Computed values

chromium(III) oxychloride (space group Pmmn), sheet, 1-layer by r2SCAN meta-GGA → net moment 1.00 μB per atom
V2CrCo (space group P4/mmm) by r2SCAN meta-GGA (remark: doubtful) → net moment 0.27 μB per atom
Rb2MnI6 (space group Fm-3m) by HSE06 hybrid DFT → net moment 0.33 μB per atom
AuCoS2 (space group R-3m), (10-10) surface, 4.8 Å film by r2SCAN meta-GGA (remark: doubtful) → net moment 0.23 μB per atom
Ru2CoAl3 (space group P4/mmm), (1 0 1) surface, thickness t = 8.4 Å by mTASK → net moment 0.28 μB per atom
Fe2Co3, (0001) film, slab thickness ca. 10 Å, Miller indices {111} in the underlying cubic lattice, Ni substitution at the outermost Fe positions by DFT-LDA → net moment 1.20 μB per atom
Co3Ag (space group P-6m2), (11-20) surface, 5.2 Å film by WC → net moment 1.31 μB per atom
AgSnCrSe3 (space group Cmcm), (010) surface, 7.2 Å film by r2SCAN meta-GGA → net moment 0.50 μB per atom
ReCr2O6 (space group P42/mnm), (1 0 0) surface, thickness t = 6.7 Å by PBEsol+U → net moment 0.78 μB per atom
Ru2Co (space group P-3m1), (0001) surface, thickness t = 18.9 Å by DFT-LDA → net moment 0.19 μB per atom
Hf2Mn3Fe (space group P63/mmc), (10-10) surface, 12.5 Å film by r2SCAN meta-GGA → net moment 1.73 μB per atom
Rb2CuCl2Br2 (space group Cmce), (0 0 1) surface, thickness t = 7.1 Å by HSE06 hybrid DFT → net moment 0.14 μB per atom